{"formula": "Ge2SeS", "sg": "P21/m", "xc": "r2SCAN+rVV10", "E_f [eV per atom]": -0.24}
{"formula": "Sc3Rh4Hg", "sg": "R-3m, rhombohedral", "xc": "r²SCAN", "E_f [eV per atom]": -0.87}
{"formula": "Mg2Ge3O8", "sg": "C2/m, monoclinic", "xc": "r2SCANh", "E_f [eV per atom]": -2.20}
{"formula": "Mg4Mo2O9", "sg": "C2/c, monoclinic", "xc": "r2SCAN+U", "E_f [eV per atom]": -2.55}
{"formula": "CaAl2Se2S2", "sg": "R-3m", "xc": "r2SCAN+rVV10", "E_f [eV per atom]": -1.46}
{"formula": "SrMn5Br12", "sg": "C2/m, monoclinic", "xc": "r2SCAN+U+rVV10", "E_f [eV per atom]": -1.43}
{"formula": "Sr2ZnIrO6", "sg": "I4/m, tetragonal", "xc": "r²SCAN", "E_f [eV per atom]": -2.01}
{"formula": "Zn2GeO4", "sg": "Pnma, orthorhombic", "xc": "HSE06", "E_f [eV per atom]": -1.64}